compound & space group & theory & effective mass of electrons [m_0] \\
\hline
C4H10CdN6OS2 & P2/c & r²SCAN+rVV10 & 6.00 \\
monoclinic AuFr$_2$HO & P2$_1$/m & r²SCAN+rVV10 & 0.55 \\
tetragonal As$_2$Mn$_2$Ra & I4/mmm & r²SCAN+rVV10 & 0.44 \\
tetragonal ClCsF$_3$Sb & I$\bar{4}$2m & r²SCAN & 1.40 \\
triclinic AuCdO$_2$ & P$\bar{1}$ & r²SCAN & 0.41 \\
RbSm3F10 & Fm-3m & r²SCAN & 1.20 \\
orthorhombic F$_6$FeSnTl$_2$ & Pmmn & r²SCAN+U & 0.86 \\
monoclinic Br$_8$MnPb$_2$Sr & P2/m & r²SCAN+U+rVV10 & 1.20 \\
tetragonal AlGaNa$_2$Te$_4$ & I$\bar{4}$ & r²SCAN+rVV10 & 1.00 \\
trigonal BaIrO$_6$Sb & P312 & r²SCAN & 30.00 \\
orthorhombic BaCuH$_3$ & Cmc2$_1$ & r²SCAN & 1.20 \\
cubic CaSnSr & F$\bar{4}$3m & r²SCAN & 0.55 \\